| compound | system | method | remark | result |
|---|---|---|---|---|
| (-111) facet of monoclinic ZrO2, bare before replacement of O by 2 Br at 5.3 nm⁻² | recoil ejection of ZrBr2 from the surface, kick along the outward normal to the group ZrBr2 as a whole, which has 2 Zr-O and 2 Zr-Br bonds to the surface and whose Zr lies 1.93 Å below the highest atom, 1.33 nm² cell at 0 K, one trajectory after a recoil of 12.04 eV | r2SCAN molecular dynamics | may be off, as the trajectory didn't conserve energy well | ΔE_pot at 167.42 fs 6.22 eV; ΔE_pot at 202.58 fs 5.74 eV; ΔE_pot at 245.78 fs 6.29 eV; ΔE_pot at 292.1 fs 5.99 eV |
| Ge(100)-(2×1):H with one H per dimer Ge atom | recoil ejection of H from the surface, kick 25° from the outward normal at a random open azimuth to the H atom, which has 1 H-Ge bond to the surface and is outermost, 1.28 nm² cell at 0 K, one trajectory after a recoil of 3.262 eV | r2SCAN molecular dynamics | - | ΔE_pot at 2.73 fs 1.28 eV; ΔE_pot at 6.02 fs 2.41 eV; ΔE_pot at 12.08 fs 2.91 eV |
| reconstructed bare β-Si3N4(0001) | one impact of a neutral 25 eV Ar atom, incident along the normal, aimed at a point 0.1 Å from the highest Si atom, on a line that passes 0.10 Å from Si 0.6 Å below the top and 1.66 Å from N at the top, slab at 0 K, depths below the host's highest atom, negative above it | r2SCAN molecular dynamics | one trajectory, not a mean | ΔE_pot at 1.2 fs -0.02 eV; ΔE_pot at 7.1 fs 0.06 eV; ΔE_pot at 13 fs 0.81 eV; ΔE_pot at 19.2 fs 4.56 eV; ΔE_pot at 25.2 fs 14.45 eV; ΔE_pot at 31.8 fs 12.21 eV |
| AlN(0001):NH2(0.75 ML)+NH3(0.25 ML) on top Al atoms | one impact of a neutral 50 eV Ar atom, incident along the normal, on a line that passes 0.88 Å from H 0.5 Å above the top and 0.77 Å from H 0.3 Å above the top, slab at 0 K, depths below the host's highest atom, negative above it | r2SCAN molecular dynamics | one trajectory, not a mean | ΔE_pot at 0.8 fs -0.02 eV; ΔE_pot at 5 fs 0.24 eV; ΔE_pot at 9.2 fs 2.66 eV; ΔE_pot at 13.5 fs 11.78 eV; ΔE_pot at 14.4 fs 13.67 eV; ΔE_pot at 19.3 fs 21.54 eV |
| initially bare monoclinic HfO2(-111), then modified (O replaced by S: 0.8 per nm²) | recoil ejection of S from the surface, kick along the outward normal to the S atom, which has 3 S-Hf bonds to the surface and is outermost, 1.31 nm² cell at 0 K, one trajectory after a recoil of 8.819 eV | r2SCAN molecular dynamics | - | ΔE_pot at 91.91 fs 7.75 eV |
| F-modified Si(100) (13.5 F nm⁻² added to the bare p(2×2) buckled-dimer reconstruction) | one impact of a neutral 25 eV H atom, incident along the normal, aimed at a point 0.1 Å from the highest Si atom, on a line that passes 1.30 Å from F 0.8 Å above the top and 1.50 Å from F 0.6 Å above the top, slab at 0 K, depths below the host's highest atom, negative above it | r2SCAN molecular dynamics | the pseudopotentials make the closest collision's repulsion too low; one trajectory, not a mean | ΔE_pot at 5.7 fs 2.97 eV; ΔE_pot at 6.7 fs 0.53 eV; ΔE_pot at 7.7 fs 0.35 eV; ΔE_pot at 8.6 fs 0.51 eV; ΔE_pot at 51.3 fs 2.22 eV |
| initially adsorbate-free Mo(110) slab with H added at an areal density of 21.5 nm⁻² | recoil ejection of MoH from the surface, kick along the outward normal to the group MoH as a whole with ligands that it shared with its neighbours, which has 10 Mo-Mo, 3 Mo-H and 1 H-Mo bonds to the surface and whose Mo lies 1.17 Å below the highest atom, 0.84 nm² cell at 0 K, one trajectory after a recoil of 10.29 eV | r2SCAN molecular dynamics | - | ΔE_pot at 111.9 fs 8.51 eV; ΔE_pot at 145.61 fs 9.08 eV; ΔE_pot at 187.99 fs 9.06 eV |
| reconstructed amorphous InGaZnO4 with OH, plus 3.4 HCl per nm² | recoil ejection of ZnCl from the surface, kick along the outward normal to the group ZnCl as a whole, which has 2 Zn-O bonds to the surface and whose Zn lies 1.08 Å below the highest atom, 1.16 nm² cell at 0 K, one trajectory after a recoil of 5.227 eV | r2SCAN molecular dynamics | may be off, as the trajectory didn't conserve energy well; a learned potential made the glass | ΔE_pot at 227.8 fs 3.27 eV |
| p(2×2) buckled-dimer model of the bare Si0.5Ge0.5(100) surface | one impact of a neutral 25 eV Ar atom, incident along the normal, on a line that passes 0.80 Å from Ge at the top and 1.81 Å from Ge 1.5 Å below the top, slab at 0 K, depths below the host's highest atom, negative above it | r2SCAN molecular dynamics | one trajectory, not a mean | ΔE_pot at 520.4 fs 8.85 eV |
| amorphous SiO2 functionalized with 2.1 trimethylsilyloxy and 2.1 OH groups per nm² | one impact of a neutral 25 eV Ar atom, incident along the normal, on a line that passes 1.65 Å from H 1.5 Å above the top and 0.92 Å from O 1.2 Å below the top, slab at 0 K, depths below the host's highest atom, negative above it | r2SCAN molecular dynamics | the total energy wasn't well conserved; one trajectory, not a mean; a learned potential made the glass | ΔE_pot at 37.4 fs 5.77 eV; ΔE_pot at 40 fs 6.90 eV; ΔE_pot at 77 fs 9.33 eV; ΔE_pot at 136.3 fs 11.63 eV; ΔE_pot at 225 fs 12.34 eV; ΔE_pot at 330.9 fs 11.80 eV |
| clean Cu(111) | one impact of a neutral 25 eV Ar atom, incident along the normal, aimed at a point 0.1 Å from the highest Cu atom, on a line that passes 0.10 Å from Cu at the top and 1.36 Å from Cu 2.1 Å below the top, slab at 0 K, depths below the host's highest atom, negative above it | r2SCAN molecular dynamics | one trajectory, not a mean | ΔE_pot at 513.7 fs 5.54 eV |
| clean W(100) | one impact of a neutral 25 eV He atom, incident along the normal, on a line that passes 0.90 Å from W at the top and 1.31 Å from W 1.5 Å below the top, slab at 0 K, depths below the host's highest atom, negative above it | r2SCAN molecular dynamics | one trajectory, not a mean | ΔE_pot at 0.4 fs 0.04 eV; ΔE_pot at 2.2 fs 0.14 eV; ΔE_pot at 4.1 fs 0.38 eV; ΔE_pot at 6 fs 1.35 eV; ΔE_pot at 8.1 fs 9.15 eV; ΔE_pot at 10.5 fs 7.36 eV |
| initially adsorbate-free Al(111) slab with O added at an areal density of 3.6 nm⁻² | recoil ejection of AlO from the surface, kick along the outward normal to the group AlO as a whole with ligands that it shared with its neighbours, which has 6 Al-Al, 1 Al-O and 2 O-Al bonds to the surface and whose Al lies 0.61 Å below the highest atom, 0.83 nm² cell at 0 K, one trajectory after a recoil of 12.33 eV | r2SCAN molecular dynamics | - | ΔE_pot at 63.91 fs 6.87 eV; ΔE_pot at 77.68 fs 7.24 eV; ΔE_pot at 93.59 fs 7.64 eV; ΔE_pot at 112.84 fs 8.10 eV; ΔE_pot at 133.06 fs 8.80 eV; ΔE_pot at 152.97 fs 9.09 eV |